Computed values

When Ta11Cr4 (P42/mnm) is calculated with r2SCAN, the energy of formation is 0.1 eV/atom.

We ran HSE06 on Si5O(PO4)6 (No. 148) and found that its energy of formation is -2.5 eV/atom.

When Ba3Pd4P4 (No. 47) is calculated with r2SCAN, the energy of formation is -1.0 eV/atom.

When Ti3NbIr2 (Pmmm) is calculated with r2SCAN, the energy of formation is -0.7 eV/atom.